DFT results

At the rev-vdW-DF2 level, an ordered monolayer of the phosphonic acid C8H19O3P (R-PO(OH)2 → RPO3H* + ½ H2, R = octyl) on unmodified copper (100) (areal density 4.51 nm⁻², 2-molecule supercell) (remark: this kind of calculation missed its lab check) shows a monolayer thickness (top atom of the uncoated surface to top atom of the molecules, excluding H) of 11.2 Å.